When ZrSb₄O₁₂ (I4/mmm, No. 139) is calculated with r²SCAN, the V/N is 12.8 Å^3/atom.
We ran r²SCAN on Zr₄Sc (Imma, No. 74) and found that its real part of the dielectric constant at a wavelength of 633 nm is 0.74 and its optical dielectric constant (imaginary part, 633 nm) is 22.
We ran r²SCAN on BiLuYb₂O₆ (P2₁/c, No. 14) and found that its minimum Lu–O interatomic distance is 2.15 Å, its minimum Yb–O interatomic distance is 2.17 Å and its minimum Bi–O interatomic distance is 2.27 Å.
When PtBa₂Si (R3m, No. 160) is calculated with r2SCAN+rVV10, the average QTAIM charge of Ba is 0.86 e, the average QTAIM charge of Pt is -1.52 e and the average QTAIM charge of Si is -0.19 e.